Computed values

r²SCAN gives ordered Ag3In0.25Al0.75 in P4/mmm an intensity reflection coefficient at 450 nm of 66 %, an intensity reflection coefficient at 550 nm of 80 %, an intensity reflection coefficient at 633 nm of 79 % and an intensity reflection coefficient at 650 nm of 78 %. HSE06 predicts that Cl6 Cr1 In2 Tl2 in C2/m has a calculated Eg (direct) of 2.50 eV and a calculated Eg^SOC of 2.47 eV. r²SCAN predicts that Cs2Al2O(OH)6 in Aea2 has an energy spacing of the two uppermost valence bands of 0.00 eV. r²SCAN gives CaYSn2 in Amm2 a bulk elastic modulus of 56 GPa. r²SCAN predicts that Au1 Bi1 Mg2 Pd4 in R-3m has an electron occupation of the 4d subshell per palladium atom of 9.5, a centroid of the occupied Pd 4d PDOS (EF = 0) of -2.86 eV, an electron occupation of the 5d subshell per gold atom of 9.8, a centroid of the occupied Au 5d PDOS (EF = 0) of -4.35 eV, an electron occupation of the 6s subshell per bismuth atom of 1.7 and a centroid of the occupied Bi 6s PDOS (EF = 0) of -11.45 eV. r²SCAN predicts that Ba1 Ca1 Pd2 Zn2 in P-3m1 has a Ba-site Vzz of -10.9 ×10²¹ V/m², an asymmetry parameter of the electric field gradient at Ba of 0.00, an abs(CQ) for Ba of 62.3 MHz, a Ba NQR frequency ν_NQR (highest line) of 31.2 MHz, a Ca-site Vzz of 0.08 ×10²¹ V/m² and an asymmetry parameter of the electric field gradient at Ca of 0.00. r²SCAN predicts that Mg1 Rh4 Ti3 in R-3m has a mean Bader atomic volume of magnesium of 5.1 Å³, a mean Bader atomic volume of titanium of 9.4 Å³ and a mean Bader atomic volume of rhodium of 21.1 Å³. HSE06 gives Cl1 I1 in P21/c a calculated Eg (direct) of 2.78 eV, a calculated Eg^SOC of 2.59 eV and a calculated direct band gap with SOC of 2.66 eV. r2SCAN+rVV10 predicts that C7H10FO7PS in P-1 has an electron occupation of the 2p subshell per carbon atom of 2.8, a centre of gravity of the occupied C 2p states with respect to the top of the valence band of -4.36 eV, an electron occupation of the 1s subshell per hydrogen atom of 0.5, a centre of gravity of the occupied H 1s states with respect to the top of the valence band of -6.43 eV, an electron occupation of the 3p subshell per phosphorus atom of 1.3 and a centre of gravity of the occupied P 3p states with respect to the top of the valence band of -6.06 eV. r²SCAN predicts that TlSr2RuO6 in C2/m has a net spin moment of 0.0 Bohr magnetons per atom. r²SCAN gives Fe1 Gd1 H6 Na1 in F-43m a shear modulus G of 50.6 GPa, an E-modulus of 123 GPa, a Poisson ratio (ν) of 0.22, a density of 5.02 g/cc, a K of 72.7 GPa and an elastic anisotropy (universal index) of 0.02. r2SCAN+U gives Zn2CrF6 in P21/c a C11 of 128 GPa, a C12 of 39.8 GPa, a C13 of 57.3 GPa, a C22 of 57.6 GPa, a C23 of 53.2 GPa and a C33 of 109 GPa.